We ran RPBE//r2SCAN+rVV10 on a neutral S atom on N's site in GaN (000-1) face covered with adsorbed hydrogen (fractional H surface coverage 0.75, slab supercell with 1.05 nm² surface area per side) (remark: r2SCAN+rVV10 missed its lab check; its electronic state is in doubt; the polar slab has an unscreened field) and found that its E_seg from atomic layer 5 to a 3-fold surface-layer site (negative if favourable) is -1.69 eV and its E_seg (atomic layer 5 → 3, negative if favorable) is -0.29 eV.